Computed values

crystal	symmetry	system	theory	remark	result
β-Si3N4(0001) with 6.0 NH2 and 6.0 NH per nm²	-	surface N atom (bonded to 2 H and Si, and to N of the adsorbate; level with the adsorbate-free surface's top heavy atom) beside intact adsorbed NH, coverage 0.67 per nm²	r2SCAN+rVV10	at best metastable, as a reacted form is lower	shortest N–H bond length 1.02 Å; max. N-H bond distance 1.03 Å; N-Si bond distance 1.85 Å; bond distance r(N–N) to the adsorbate 1.46 Å
Si dangling bond back-bonded to one Ge, one O and one Si near the interface of HfO2/SiO2 on Si0.75Ge0.25(001) pseudomorphically strained to Si	-	0.6 Å into the Si0.75Ge0.25 from interface 1, the upper (001) face of Si0.75Ge0.25 against SiO2, total charge 0, reaction: Si-H + HCl → Si-Cl + H2	HSE06 + transition-state theory with a kT/h prefactor	one path at one site in one model; not checked against measurements	decadic logarithm of the forward rate constant in 1/s, corrected for zero-point energy, at 125 °C -20.1; decadic logarithm of the forward rate constant in 1/s, corrected for zero-point energy, at 400 °C -6.4; log10(k_rev/s⁻¹) with zero-point energy correction at 125 °C -13.9; log10(k_rev/s⁻¹) with zero-point energy correction at 400 °C -2.7
wurtzite GaN	P63mc	interstitial Co, charge +1, spin 1, about C3v symmetry, nucleus: N with 4 Ga at 1.94 to 2.06 Å and 1 Co at 2.13 Å, 2.13 Å from the atom with the most spin, mean of 3 alike	HSE	-	a_iso(¹⁴N) 5.96 MHz; ¹⁴N dipolar HFCC A_dip (A∥ = A_iso + 2A_dip) 0.87 MHz; e²Qq/h (¹⁴N) 0.57 MHz; asymmetry of the EFG tensor 0.21; spin density integrated over the atom's Voronoi cell 0.011 electrons; atomic s spin population ρs (PAW sphere) 0.004 electrons
gaseous AlBr3(thf)	-	name: tribromo(tetrahydrofuran)aluminium	ωB97M-V//ωB97X-D3(BJ)	not checked against measurements	IP_vert 9.88 eV; first adiabatic ionization energy 9.18 eV; adiabatic electron affinity (anion is a weakly bound complex of fragments) 0.15 eV; anion vertical detachment energy (anion consists of loosely bound fragments) 2.78 eV